First-principles data

DFT (r2SCAN) gives hydrogen interstitial close to the amorphous Al2O3/amorphous InGa3Zn2O8 interface (z = 1.3 Å into a-InGa3Zn2O8 (z = 0 at interface 2), nearest bonded atoms 1 O at q = +1, 1 Ga and 1 In at q = -1) (remark: one site in one model; not converged with the cell's size; its depth differs with its charge; the same calculation in HSE06 missed its lab check) an effective correlation energy U (charge 0) of -3.33 eV.
LAK on r²SCAN geometries gives an O atom (neighbours In at 2.06 Å (which has 5 O), In at 2.13 Å (6 O), In at 2.15 Å (5 O); 2.97 Å from the defect) at an O vacancy (charge +2; the missing O was bonded to 1 In and 2 Ga; nearest metals In at 2.1 Å, Ga at 2.6 Å, Ga at 2.7 Å, Zn at 3.2 Å and In at 3.3 Å) in amorphous InGaZnO_x (In/Ga/Zn molar ratio 2/1/1) (remark: such values missed their lab check; a learned potential made the glass; the sign means little, as η is near 1) a quadrupole coupling C_Q of ¹⁷O of 4.83 MHz and a field-gradient asymmetry η of 0.98.
hybrid DFT (HSE06) predicts that silicon-site chromium (CrSi) in α-quartz SiO2 in P3221 (charge-state-specific ground-state geometry) (remark: the supercell may bias an open shell's anisotropy; not checked against measurements) has a lowest principal value of the elastic dipole (positive if it expands the crystal) (charge +1, Fermi level at the valence band top) of -1.1 eV, a middle principal value of the elastic dipole (positive if it expands the crystal) (charge +1, Fermi level at the valence band top) of -0.5 eV and a highest principal value of the elastic dipole (positive if it expands the crystal) (charge +1, Fermi level at the valence band top) of 1.3 eV.
PBE0-D3(BJ)//ωB97X-D3(BJ) gives the gas-phase dissociative ionization e⁻ + AlBr3(SMe2) → AlBr3⁺ + Me2S + 2 e⁻ (remark: not checked against measurements) a thermochemical threshold energy at 0 K of 11.60 eV.
r²SCAN + T-matrix and Boltzmann transport gives an interstitial arsenic atom (As(i)) in β-Si3N4 in P63/m (defect charge +2, spin moment 1 μB, 1×10²⁰ defects per cm³, phonon-electron scattering not included) (remark: this method missed its lab check on dopants that give free carriers; the defect's scattering is probably a little low; leaves out scattering by the defect's spin or reorientation; this method makes the pure crystal's conductivity far too high; rough, as an atom is too loosely held to be harmonic) a mean phonon-defect scattering rate from the force-constant change alone (2 THz) of 0.44 ns⁻¹, a mean phonon-defect scattering rate from the force-constant change alone (3 THz) of 4.1 ns⁻¹, a mean phonon-defect scattering rate from the force-constant change alone (4 THz) of 5.9 ns⁻¹, a mean phonon-defect scattering rate from the force-constant change alone (6 THz) of 49 ns⁻¹, a mean phonon-defect scattering rate from the force-constant change alone (8 THz) of 130 ns⁻¹ and a mean phonon-defect scattering rate from the force-constant change alone (12 THz) of 130 ns⁻¹.
r²SCAN+rVV10 gives the reaction OH* + BuCCH → C6H9* + H2O (BuCCH = 1-hexyne) on a-HfO2 (6.7 OH/nm²) (1.19 nm² supercell) (remark: one patch of a glass that a learned potential made) a Bader charge of the reacting Hf atom at the transition state of 2.71 e, a Bader charge of the reacting O atom at the transition state of -1.25 e, a Bader charge of the reacting C atom at the transition state of -0.13 e and a Bader charge of the reacting H atom at the transition state of 0.52 e.
DFT (r2SCAN) gives a Ga atom (bonded to 5 O; to 4 O without the defect; 2.64 Å from the defect) at interstitial H (charge -1; as a hydroxyl; nearest metals Ga at 2.4 Å, In at 2.6 Å, Ga at 2.6 Å, In at 3.0 Å and Zn at 3.1 Å) in amorphous InGaZnO_x (In/Ga/Zn molar ratio 2/3/1) (remark: such values missed their lab check; a learned potential made the glass; metals trap two of the electrons, and in HSE06 such forms are almost never as stable as charge +1) a quadrupole coupling C_Q of ⁷¹Ga of 26.9 MHz and a field-gradient asymmetry η of 0.72.
RPBE//rev-vdW-DF2 predicts that the reaction SiBrCl3* → SiBrCl2* + Cl* on Si-terminated tetragonal WSi2(112) (remark: a lower path, on which other bonds change too, may exist; the reactant is unbound in this method, so this means little) has an activation barrier from the adsorbed reactant of 0.85 eV.
transition-state theory on optB88-vdW//r²SCAN+rVV10 predicts that the reaction Mo(NtBu)2(NMe2)2 → Mo(NtBu)2(NMe2)* + NMe2* (Mo(NtBu)2(NMe2)2 = bis(tert-butylimido)bis(dimethylamido)molybdenum) at a full inhibitor layer of trimethoxy(propyl)silane (bound by Si(nPr)(OMe)3 → SiC5H13O2* + CH2O* + ½ H2; 2.0 per nm²), less one molecule per cell, on clean W(110) surface (in-plane cell area 1.48 nm², pressure of the gas 10 Pa) (remark: not checked against measurements; a higher saddle may lie on the way; an unconfirmed saddle; the product can fall back, so it assumes a further step that takes 1 s; the reference layer relaxed to a lower form; with estimated vibrations) has a log10 of the net rate per site in s⁻¹, ignoring competing reactions (150 °C) of -1.3, a log10 of the net rate per site in s⁻¹, ignoring competing reactions (250 °C) of -3.8 and a log10 of the net rate per site in s⁻¹, ignoring competing reactions (350 °C) of -6.4.
transition-state theory on optB88-vdW//r²SCAN+rVV10 predicts that tetrakis(dimethylamido)hafnium adsorbed on amorphous MoO3 slab with a surface OH density of 4.1 per nm², modeling the native oxide on molybdenum (1.46 nm² supercell) (remark: not checked against measurements; an electron probably moves on adsorption; one patch of a glass that a learned potential made) has a Arrhenius activation energy of molecular desorption (250 °C) of 2.12 eV, a log10 of the rate constant of molecular desorption in s⁻¹ (150 °C) of -4.8, a log10 of the rate constant of molecular desorption in s⁻¹ (250 °C) of 0.0, a log10 of the rate constant of molecular desorption in s⁻¹ (350 °C) of 3.3 and a log10 of the rate constant of molecular desorption in s⁻¹ (450 °C) of 5.6.
DFT (r2SCAN) gives an O atom (bonded to 1 Ga and 2 Zn; to 1 Ga and 3 Zn without the defect; 3.91 Å from the defect) at interstitial H (charge +1; as a hydroxyl; nearest metals Ga at 2.4 Å, In at 2.6 Å, In at 2.6 Å, Zn at 2.7 Å and Zn at 2.9 Å) in amorphous InGaZnO_x (In/Ga/Zn molar ratio 1/3/6) (remark: not checked against measurements; a learned potential made the glass; without the cell's charged background, about 0.2 eV higher per unit of positive charge; with the core hole its sign may differ) an initial-state O 1s binding-energy shift (relative to its element's mean in the defect-free film) of -0.14 eV and an initial-state O 1s binding-energy shift (relative to the same atom without the defect) of 0.07 eV.
ωB97M-V/SMD//B3LYP-D4 with no outer waters predicts that [Co(H2PO2)(H2O)5]⁺(aq) (octahedral, quartet, ligand bound by 1 O; ligand, in any protonation state: hypophosphite) has an intrinsic atomic orbital charge on Co of 1.43 e, an intrinsic atomic orbital charge on the H2PO2 ligand of -0.78 e, a mean intrinsic atomic orbital charge per water ligand of 0.07 e, an intrinsic atomic orbital charge on the most positive H of 0.434 e and a spin population on Co of 2.80.
scalar-relativistic r²SCAN gives the isolated neutral Sc–In diatomic system (lowest electronic state found, head-on collision, vs. center-of-mass energy) (remark: not checked against measurements) a distance of closest approach (at 1 eV) of 2.138 Å, a distance of closest approach (at 3 eV) of 1.968 Å, a distance of closest approach (at 10 eV) of 1.700 Å, a distance of closest approach (at 30 eV) of 1.416 Å, a distance of closest approach (at 100 eV) of 1.101 Å and a distance of closest approach (at 300 eV) of 0.835 Å.
DFT (r2SCAN) predicts that a Ga atom (bonded to 4 O; 3.91 Å from the defect) at interstitial H (charge -1; as H on metal; nearest metals Zn at 1.6 Å, In at 2.0 Å, Zn at 2.8 Å, Zn at 3.5 Å and Zn at 3.6 Å) in amorphous InGaZnO_x (In/Ga/Zn molar ratio 2/1/2) (remark: not checked against measurements; a learned potential made the glass; usually not the lowest form at this charge; without the cell's charged background, about 0.2 eV higher per unit of positive charge; with the core hole its sign may differ) has an initial-state Ga 1s binding-energy shift (relative to its element's mean in the defect-free film) of -0.09 eV and an initial-state Ga 1s binding-energy shift (relative to the same atom without the defect) of -0.04 eV.
r²SCAN-D4//ωB97X-D3(BJ) gives the gas-phase ion-pair formation e⁻ + ZnH(NEtMe) → Zn(NEtMe)⁺ + H⁻ + e⁻ (remark: not checked against measurements) a thermochemical threshold energy at 0 K of 9.81 eV.
transition-state theory on HSE06-D3(BJ)//r²SCAN+rVV10 gives the reaction [C4H11O3Si]* + Mo(CO)6 → [C4H11O3Si]Mo(CO)5* + CO at a full inhibitor layer of butyltrihydroxysilane (bound by Si(nBu)(OH)3 + OH* → SiC4H11O3* + H2O; 3.6 per nm²), less one molecule per cell, on a-Al2O3 (7.2 OH/nm²) (in-plane cell area 1.11 nm², pressure of the gas 10 Pa) (remark: not checked against measurements; one patch of a glass that a learned potential made; the reference layer relaxed to a lower form; the slab has a lower form; with estimated vibrations) a Arrhenius activation energy of the reaction from the adsorbed state (250 °C) of 1.39 eV, a log10 of the rate constant of the reaction from the adsorbed state in s⁻¹ (250 °C) of -0.8, a log10 of the reverse rate constant in s⁻¹ (250 °C) of 7.4 and a log10 of the reaction probability per collision (250 °C) of -10.8.
LAK on r²SCAN geometries predicts that an O atom (bonded to 1 In and 2 Ga; 3.03 Å from the defect) at an O vacancy holding one H (charge -1; as H on metal; the missing O was bonded to 3 In and 1 Ga; nearest metals In at 1.6 Å, In at 1.8 Å, In at 2.2 Å, Zn at 3.5 Å and Ga at 3.6 Å) in a-InGaZnO4 (remark: such values missed their lab check; a learned potential made the glass; metals trap two of the electrons, and in HSE06 such forms are almost never as stable as charge +1) has a quadrupole coupling C_Q of ¹⁷O of 5.83 MHz.
LAK on r²SCAN geometries gives a Zn atom (bonded to 5 O; 3.13 Å from the defect) at interstitial H (charge -1; as H on metal; nearest metals Zn at 1.7 Å, Zn at 1.8 Å, Zn at 2.5 Å, Zn at 2.6 Å and Zn at 3.0 Å) in amorphous In-Zn oxide (In:Zn = 1:3) (remark: such values missed their lab check; a learned potential made the glass; usually not the lowest form at this charge; includes a lasting rearrangement of the glass) a quadrupole coupling C_Q of ⁶⁷Zn of -21.5 MHz.
DFT (r2SCAN) predicts that a freestanding (111) thin film (t = 1.1 nm) of TiN in Fm-3m (thickness 9 atomic layers, two Ti-terminated surfaces, T = 300 K, I ∥ [1-21]) (remark: not checked against measurements; magnetic here, unlike the bulk, perhaps spuriously) has a ballistic conductance per width of 8.16 G₀/nm, a ballistic conductance per cross-sectional area of 0.575 ×10¹⁵ S/m², a ratio to the bulk's ballistic conductance per area of 0.448, a ratio to the bulk's conductivity (at the same constant relaxation time) of 0.204 and a share of the ballistic conductance in the majority spin channel of 44 %.
RPBE//rev-vdW-DF2 predicts that the reaction Mo(N(CH3)2)* + H* → Mo* + HN(CH3)2* on Si-terminated tetragonal MoSi2(112) (remark: the saddle is only one stage's, and another may be higher; DFT didn't follow the whole path) has an activation barrier from the separately adsorbed reactants of 1.25 eV.
r²SCAN+rVV10//rev-vdW-DF2 gives the elementary step C2H2* → 2CH* on the Rh(211) surface (remark: the same calculation in rev-vdW-DF2 missed its lab check; a much lower path may exist; the slab's lower magnetic state isn't used) an activation barrier from the adsorbed reactant of 1.26 eV and an energy of the transition state relative to the gas-phase reactant of -2.24 eV.
r²SCAN+rVV10 gives ZrO2 in the polar orthorhombic phase (space group Pca2_1, No. 29) with uncompensated V_O on 3.12% of O sites (single-domain (111)-oriented film, 0% biaxial strain, Zr32O62 supercell, axis 1 along the long axis, axis 3 along the polarization referenced to fluorite) (remark: not checked against measurements) an elastic constant C11 of 372 GPa, an elastic constant C22 of 371 GPa, an elastic constant C33 of 335 GPa, an elastic constant C23 of 117 GPa, an elastic constant C13 of 109 GPa and an elastic constant C12 of 150 GPa.
DFT (r2SCAN) gives LaNi4Si in Cmmm (r2SCAN structure, axes c < a < b) a ballistic conductance per area (across the (001) plane) of 0.606 ×10¹⁵ S/m², a ballistic conductance per area (across the (100) plane) of 0.500 ×10¹⁵ S/m², a ballistic conductance per area (across the (010) plane) of 0.672 ×10¹⁵ S/m², a ballistic conductance per area (across the (110) plane) of 0.561 ×10¹⁵ S/m², a ballistic conductance per area (across the (101) plane) of 0.566 ×10¹⁵ S/m² and a ballistic conductance per area (across the (011) plane) of 0.644 ×10¹⁵ S/m².
binary-encounter-Bethe (BEB) theory on Hartree-Fock orbitals with an ωB97M-V threshold gives gaseous CoEt(CO)3 (name: tricarbonyl(ethyl)cobalt) (remark: not checked against measurements; its ionization threshold is unsure; Hartree-Fock's electronic state may differ from DFT's) a peak total electron-impact ionization cross section of 15.7 Å² and an electron energy at the peak of the ionization cross section of 97 eV.